Q: What does DFT-r2SCAN give for substitutional Mo in diamond (carbon) (net spin moment: 0 μB for charge +2, 1 μB for charge +1) (remark: one charge would lose its carrier to a band)?
A: The total mass-weighted distortion ΔQ (+2/+1) is 5.49 amu^½ Å and the maximum atomic displacement between charge states +2 and +1 is 0.53 Å.

Q: What does r2SCAN+rVV10 give for the etch step SF6(g) → 2 F (each on 2 Cu) + SF4 (on 1 Cu), where the SF4 is held only through its F, with no bond from its S to the surface (SF6 breaking its S-F bond) on bare Cu(110) (1.08 nm² cell) (remark: not checked against measurements)?
A: The adsorption energy of the unreacted molecule (negative = exothermic) is -0.28 eV and the ΔE from the separated reactants to the product is -3.18 eV.

Q: What does HISS give for oxygen interstitial (O_i) in a-In-Ga-Zn-O with In:Ga:Zn = 1:1:2 (at a site where it rests at charge 0 as a peroxide ion, with O bonded to Ga at 1.90 Å, In at 2.47 Å, and O bonded to Ga at 1.89 Å, Zn at 2.03 Å, Fermi level at the conduction band minimum, against ½O2) (remark: a learned potential made the glass; not checked against measurements, and a related check on crystals missed; one site in one model; includes a lasting rearrangement of the glass)?
A: The E$_{form}$, charge state -2 is -1.53 eV.

Task: estimate the PBEsol ΔSCF on r2SCAN+rVV10 geometries result for a C atom (in C2H5N; bonded to 2 H and N, and to Ru of the surface) of reacted Ta(NMe2)5 (split into C8H24N4Ta (on Al and Ru), C2H5N (on Al and Ru) and H (on Ru)) on bare RuAl(110) (coverage 1.00 per nm²) (remark: not checked against measurements; other products may be lower).
Answer: shift in carbon 1s binding energy from that of carbon bonded to 3 H and N in gaseous pentakis(dimethylamino)tantalum, after addition of the adsorbate-free surface's work function -0.82 eV

Task: estimate the DFT-r2SCAN result for interstitial Ru in amorphous WN (starting positions at the largest voids, after relaxation, mean over sites) (remark: a learned potential made the glass).
Answer: Ru Bader charge in the transition state for the lowest-barrier migration hop 0.39 e, V$_{Bader}$(Ru) at the lowest-barrier saddle point 15.0 Å3, μ(Ru) at the saddle point, lowest-barrier hop 0.0 μ_B and minimum Ru–neighbour separation at the saddle point of the most facile hop 1.98 Å

Task: estimate the r2SCAN+rVV10 result for HfCp(NMe2)3 adsorbed on β-Si3N4(0001) with 6.0 NH2 and 6.0 NH per nm² (adsorbed without dissociation, 0.67/nm²).
Answer: Bader net charge on the adsorbed molecule or its fragments 0.00 e and vacuum level shift ΔE$_{vac}$ due to adsorption -0.02 eV

Task: estimate the DFT-r2SCAN result for a Zn atom (bonded to 4 O; 2.66 Å from the defect) at interstitial H (charge -1; as H on metal; nearest metals In at 1.7 Å, Zn at 2.7 Å, In at 2.7 Å, Zn at 3.9 Å and Ga at 3.9 Å) in low-density amorphous InGaZnO$_4$ (5.53 g/cm³) (remark: not checked against measurements; a learned potential made the glass; usually not the lowest form at this charge; includes a lasting rearrangement of the glass; without the cell's charged background, about 0.2 eV higher per unit of positive charge; with the core hole its sign may differ).
Answer: ΔE$_B$(Zn 1s, initial state) with respect to the pristine-film Zn average -0.10 eV and ΔE$_B$(Zn 1s, initial state) with respect to the same site in the defect-free cell -0.10 eV

Q: What does RPBE ΔSCF on r2SCAN+rVV10 geometries give for a surface W atom (bonded to 10 W, and to 2 F of the adsorbate; 0.1 Å above the adsorbate-free surface's top heavy atom) beside reacted ClF3 (split into Cl (on W) and 3 × F (on W)) on pristine tungsten (110) substrate (adsorption density 0.88 nm⁻²) (remark: its lab check passed, but had no case like this; other products may be lower)?
A: The W 4f7/2 core-level binding energy relative to E$_F$ (calibrated against one experimental peak) is 31.50 eV and the W 4f7/2 relative binding energy (substrate line set to zero) is 0.11 eV.

Q: What does transition-state theory on ωB97M-V//r2SCAN+rVV10 give for the reaction [CH3O3S]* + Mo(CO)6 → [CH3O3S]Mo(CO)5* + CO at a full inhibitor layer of methanesulfonic acid (bound by MeSO3H + OH* → CH3SO3* + H2O; 3.6 per nm²) on amorphous Al$_2$O$_3$ film surface with an areal OH density of 7.2/nm² (1.11 nm² surface unit cell, gas-phase pressure of 10 Pa) (remark: not checked against measurements; one patch of a glass that a learned potential made; the slab has a lower form; with estimated vibrations)?
A: The activation energy of the reaction from the adsorbed state, from the local Arrhenius slope at 250 °C is 1.43 eV, the log10 of the rate constant from the adsorbed state in s⁻¹ at 250 °C is -0.3, the log10 of the backward rate constant (s⁻¹) at 250 °C is 7.4, the E$_a$,des of the gaseous product at 250 °C (Arrhenius) is 0.16 eV, the base-10 logarithm of the product desorption rate constant in s⁻¹ at 250 °C is 13.0 and the log10 γ (γ = reaction probability per collision) at 250 °C is -11.9.

Q: What does PBE0-D3(BJ)/SMD//B3LYP-D4 give for OH⁻-induced splitting of SiF$_3$-GeH$_3$ (SiGe model cluster) at its Si–Ge bond under aqueous conditions (3 additional explicit water molecules, 1 M etchant, associative mechanism) (remark: this method missed its lab check; no saddle was found, so a constrained structure stands in for it)?
A: The Gibbs free energy change at 25 °C from the separated reactants to transition state 1 (Si-O bond-forming step) is 44.5 kJ/mol and the ΔG(TS4) vs. separated reactants (Si-O formation, 25 °C) is -20.9 kJ/mol.

Q: What does DFT-r2SCAN give for an O atom (bonded to 1 In and 2 Ga; 1.89 Å from the defect) at interstitial H (charge -1; as a hydroxyl; nearest metals Zn at 2.6 Å, Ga at 2.6 Å, Ga at 2.7 Å, In at 3.3 Å and In at 3.3 Å) in amorphous multicomponent oxide with In, Ga and Zn cations in a mole ratio of 1:3:2 (remark: not checked against measurements; a learned potential made the glass; metals trap two of the electrons, and in HSE06 such forms are almost never as stable as charge +1; without the cell's charged background, about 0.2 eV higher per unit of positive charge; with the core hole its sign may differ)?
A: The ΔE$_B$(O 1s, initial state) with respect to the pristine-film O average is 0.01 eV and the ΔE$_B$(O 1s, initial state) with respect to the same site in the defect-free cell is 0.34 eV.

Q: What does LAK on r2SCAN geometries give for Zr-substituted In$_2$O$_3$ (Ia-3, 6.25% of the In sublattice, dopant concentration 1.9×10²¹ cm⁻³) (dopants: neutral and periodic, site neighbors: 6 O, lattice: undoped r2SCAN, site symmetry: 2, SOC: off) (remark: the same calculation in HSE06 missed its lab check; another form is close in energy, and other methods may prefer it)?
A: The optical band gap widening of the undoped host with the same number of electrons in the rigid-band model is 1.680 eV, the m*$_{opt}$ (undoped host, rigid bands, same electron concentration) is 0.463 m0 and the bare plasma frequency ω$_p$ of the pristine host under rigid-band n-type doping to the same carrier density is 2.39 eV.

Q: What does rev-vdW-DF2 give for atomic H adsorbed on Ru(0001) precovered with 7.5 CO per nm² (1.59 nm² cell)?
A: The net adsorbate charge (Bader partitioning of the electron density) is -0.24 e, the work function change upon adsorption, ΔΦ is -0.01 eV and the highest unscaled harmonic adsorbate frequency ω$_{max}$ is 1178 cm^-1.

Task: estimate the optB88-vdW//rev-vdW-DF2 result for the reaction SiHI2* → SiHI* + I* on Si-terminated TaSi2(10-12) (remark: the same calculation in rev-vdW-DF2 missed its lab check; no saddle, as the path falls straight to the products).
Answer: peak energy of the proposed reaction pathway with respect to the adsorbed reactant 0.15 eV

Q: What does HSE06-D3(BJ)//r2SCAN+rVV10 give for the reaction ZrH3* + F* + SiH4(g) → ZrH4* + SiH3F(g) at a top Zr atom (originally bonded to already come out onto the surface, 6.4 Å from its site, and has 6 F) on fluorinated monoclinic ZrO2(-111), with 18.0 F per nm² (in a rebuilt form of the surface, 1.33 nm² cell) (remark: not checked against measurements; includes a rearrangement of the surface; the surface has many rebuilt forms, and lower ones may exist; the surface is metastable, as it has a lower form)?
A: The ligand uptake energy (negative = exothermic) is 0.91 eV.

Q: What does TASK give for nitrogen vacancy near the Si$_4$O$_5$N$_2$/Si(001) interface (distance to interface 2 = 3.7 Å, in a-Si$_4$O$_5$N$_2$, Si coordination number 3) (remark: one site in one model; shallow levels aren't counted; the defect moves or rebonds away from this site)?
A: The stable defect charge state q from VBM to CBM of Si is 1 e.

Task: estimate the DFT-HSE06 result for Lu-doped wurtzite Al$_{0.83}$Sc$_{0.17}$N with Lu on 8.33% of cation sites (zero external stress, random alloy modelled by one Al$_{36}$Sc$_8$Lu$_4$N$_{48}$ SQS, no domain walls) (remark: not checked against measurements).
Answer: stiffness matrix element C11 321 GPa, stiffness matrix element C12 148 GPa, stiffness matrix element C13 128 GPa, stiffness matrix element C33 247 GPa and stiffness matrix element C44 104 GPa

Q: What does DFT-r2SCAN give for an In atom (neighbours O at 2.10, 2.21, 2.28 and 2.46 Å; nearest metal Ga at 2.87 Å; 2.55 Å from the defect) with the most spin in its sphere at an O vacancy holding one H (charge 0; as H on metal; the missing O was bonded to 1 In and 2 Ga; nearest metals Ga at 1.9 Å, In at 2.6 Å, Ga at 2.7 Å, In at 3.0 Å and In at 3.6 Å) in amorphous multicomponent oxide with In, Ga and Zn cations in a mole ratio of 1:2:1 (remark: a learned potential made the glass; this form is never the stable one in HSE06)?
A: The site-projected s spin magnetisation (PAW sphere) is 0.231 electrons, the p-projected spin density integrated over the atomic PAW sphere is 0.094 electrons and the d-projected spin population within the atomic PAW sphere is -0.005 electrons.

Q: What does harmonic transition-state theory on r2SCAN+rVV10//rev-vdW-DF2 give for decomposition of surface-bound Rh(CF$_3$C(O)CC(CF$_3$)O) to adsorbed Rh and adsorbed CF$_3$C(O)CC(CF$_3$)O on rhodium (111) (remark: the same calculation in rev-vdW-DF2 missed its lab check on barriers; the slab's lower magnetic state isn't used)?
A: The log10 k$_{fwd}$ (s⁻¹) at 200 °C is 6.3, the log10 k$_{fwd}$ (s⁻¹) at 300 °C is 7.5, the log10 k$_{fwd}$ (s⁻¹) at 400 °C is 8.4 and the log10 of the site-normalized backward rate constant in s⁻¹ at unit coverages, 300 °C is 11.4.

Q: What does CCSD(T)//ωB97X-D3(BJ) give for the gas-phase dissociative electron attachment e⁻ + SiClBr → SiCl + Br⁻ (remark: not checked against measurements)?
A: The 0 K thermochemical threshold energy is 0.42 eV.

Task: estimate the transition-state theory on r2SCAN+rVV10 result for the reaction SiH3CH3(g) → SiH2CH3* + H* (dissociative adsorption) at the two atoms of one dimer (bare Si and bare Si) on bare Si(001)-2×1 surface with one Sb atom buried just below the reaction site (surface supercell of 2.36 nm²) (remark: this method missed its lab check on barriers).
Answer: common logarithm of the rate constant in s⁻¹ for the adsorbed reactant to cross the barrier at 800 °C 10.7 and common logarithm of the rate constant in s⁻¹ for the adsorbed reactant to cross the barrier at 1000 °C 10.9

Task: estimate the r2SCAN+rVV10//rev-vdW-DF2 result for CO(ads) on (Co,Si)-terminated CoSi(100) with SiCl(ads) already present at 8.5 nm⁻² (A = 1.17 nm²) (remark: the same calculation in rev-vdW-DF2 missed its lab check on clean surfaces; the layer rearranges into a higher form than its reference, and a lower one may exist; the search may have missed a lower arrangement of the layer; the slab's lower magnetic state isn't used).
Answer: adsorption energy E$_{ads}$ (negative = bound) -1.45 eV and change in E$_{ads}$ with respect to the pristine surface (positive = less strongly bound) 0.81 eV

Task: estimate the LAK result for Pd$_4$Lu$_3$ (R$\bar{3}$) (at the r2SCAN equilibrium geometry).
Answer: ρ₀λ product along a (constant mean free path approximation) 21.8 ×10⁻¹⁶ Ω m², c-axis ρ₀λ figure of merit in the constant-mean-free-path approximation 23.7 ×10⁻¹⁶ Ω m² and ρλ product (constant mean free path, from the direction-averaged conductivity) 22.4 ×10⁻¹⁶ Ω m²

Q: What does PBE0-D3(BJ)//ωB97X-D3(BJ) give for the entrance-channel complex of the gas-phase HfI$_4$ + H → HfI$_3$ + HI abstraction (doublet spin state) (remark: not checked against measurements; strong spin-orbit coupling is left out)?
A: The H$_{rel}$ (298 K, separated reactants as zero) is -37.2 kJ/mol.

Task: estimate the r2SCAN+rVV10 result for one Ni atom on free-standing graphene with a single C vacancy under 6% biaxial tensile strain (at the energy maximum along the penetration reaction coordinate) (remark: the saddle is unconfirmed).
Answer: out-of-plane distance from the centre plane of the sheet 0.00 Å, QTAIM charge of Ni 0.61 e, Hirshfeld-partitioned spin magnetization on Ni 0.52 μ_B, total magnetization 2 μ_B, closest Ni–C distance 1.78 Å and energy cost of deforming the sheet 0.18 eV

Q: What does DFT-HSE06 give for N on O's site next to interstitial H in monoclinic HfO2 (P21/c) (charge +1, spin 1/2, on the O site with 3 Hf at a mean 2.08 Å, about C1 symmetry, nucleus: O with 3 Hf at 2.05 to 2.14 Å, 2.7 Å from the atom with the most spin) (remark: this charge is never the stable one)?
A: The p-projected spin magnetization within the atom's PAW sphere is 0.028 electrons.

Q: What does PBE0-D3(BJ)//ωB97X-D3(BJ) give for the gas-phase ion-pair formation e⁻ + ZnEt(NHMe) → ZnEt⁻ + NHMe⁺ (rearranged) + e⁻ (remark: not checked against measurements)?
A: The 0 K thermochemical threshold energy is 8.41 eV.

Q: What does PBEsol on rescaled r2SCAN geometries (VASP) give for Al on Si's site at the coherent twin boundary on (111) in elemental silicon (Fd$\bar{3}$m) (charge 0, carrier retained (heavily doped case), bulk site taken as zero) (remark: not checked against measurements)?
A: The site energy ΔE in a hexagonal (ABA) stacking environment, 1.2 Å from the central plane of the planar defect is -0.058 eV and the relative energy of the site with local cubic stacking at a distance of 2.0 Å from the middle of the fault is -0.051 eV.

Q: What does DFT (LDA) give for the perovskite phase of SrTiO$_3$ ((001)-oriented film under 0% biaxial strain, space group P1, pseudocubic setting with a ≤ b) (remark: not checked against measurements; functionals disagree on how polar it is; its symmetry isn't settled; omits the quantum motion that keeps real SrTiO3 non-polar)?
A: The mean Ti polar displacement along the a axis is 0.011 Å, the mean polar off-centring of titanium along the b axis is 0.010 Å and the mean Ti polar displacement along the c axis is 0.003 Å.

Q: What does r2SCAN+rVV10 give for layered hexagonal (held flat) Al0.75Sc0.25N with B on 8.33% of the cation sites (clamped to the wurtzite phase's (0001) plane at -3% biaxial strain, one quasi-random Al32Sc12B4N48 cell)?
A: The ECN of Al is 3.3, the mean bond length around Al is 1.805 Å, the ECN of B is 2.9, the mean bond length around B is 1.466 Å, the ECN of Sc is 3.9 and the mean bond length around Sc is 2.016 Å.

Task: estimate the optB88-vdW//rev-vdW-DF2 result for the reaction SiHCH3* → SiCH3* + H* on Si-terminated Mo3Si(110) (remark: the same calculation in rev-vdW-DF2 missed its lab check; the top lies below the separated reactants or products).
Answer: reaction barrier measured from the adsorbed reactant 0.22 eV

Q: What does ωB97X-D3(BJ) give for gaseous SiFBrI (name: bromofluoroiodosilyl radical)?
A: The ω_1 (harmonic, 6 modes in ascending order) is 94 cm^-1, the ω_2 (harmonic, 6 modes in ascending order) is 183 cm^-1, the ω_3 (harmonic, 6 modes in ascending order) is 227 cm^-1, the ω_4 (harmonic, 6 modes in ascending order) is 369 cm^-1, the ω_5 (harmonic, 6 modes in ascending order) is 481 cm^-1 and the ω_6 (harmonic, 6 modes in ascending order) is 889 cm^-1.